Calculated properties

1. Au3Ba2In (Fmmm): r²SCAN ε2 at 0.5 eV excluding the intraband (Drude) term 56, ε2 at 0.75 eV excluding the intraband (Drude) term 30, ε2 at 1 eV excluding the intraband (Drude) term 19, ε2 at 1.25 eV excluding the intraband (Drude) term 18, ε2 at 1.5 eV excluding the intraband (Drude) term 17, ε2 at 2 eV excluding the intraband (Drude) term 11
2. CaS4SiSn (P21/m): r²SCAN+rVV10 cell volume per atom 23 Å³/atom
3. YSc2 (R-3m): r²SCAN density of electronic states at εF 0.81 per eV per atom
4. Pt5Zn4In (P4/mmm): r²SCAN indium 5p occupation number per atom 2.3, occupied In 5p band centre relative to EF -5.08 eV
5. elpasolite Cl6Cs2EuK: HSE computed minimum direct band gap 2.80 eV
6. LuSb2O4I (P4/mmm): r²SCAN mean Bader charge on lutetium atoms 2.26 e, mean Bader charge on antimony atoms 1.87 e, mean Bader charge on oxygen atoms -1.36 e, mean Bader charge on iodine atoms -0.57 e
7. AgRh2Sn2 (P4/mbm): r²SCAN density of electronic states at εF 0.32 per eV per atom
8. Hf3N6P (Cmc21): HSE computed band-gap energy 0.0 eV
9. As2Au2CaSr (P-3m1): r²SCAN gold 5d occupation number per atom 9.7, occupied Au 5d band centre relative to EF -5.48 eV, arsenic 4s occupation number per atom 1.8, occupied As 4s band centre relative to EF -11.72 eV, arsenic 4p occupation number per atom 4.5, occupied As 4p band centre relative to EF -3.54 eV
10. Ca2Ga5Pd4 (Fmmm): r²SCAN mean atoms-in-molecules (AIM) basin volume for Ca 14.1 Å3, mean atoms-in-molecules (AIM) basin volume for Pd 21.8 Å3, mean atoms-in-molecules (AIM) basin volume for Ga 17.7 Å3
11. NaP2S6Sm (P21/c): r²SCAN shifted to the HSE06 gap RI at 589 nm (along b) 2.41, n(589 nm) at 9° from the a axis 2.42, index of refraction at 589 nm almost perpendicular to the ab-plane 2.52
12. BeSe4Zn3 (I-42m): r²SCAN mean atoms-in-molecules (AIM) basin volume for Zn 14.4 Å3, mean atoms-in-molecules (AIM) basin volume for Be 2.4 Å3, mean atoms-in-molecules (AIM) basin volume for Se 31.0 Å3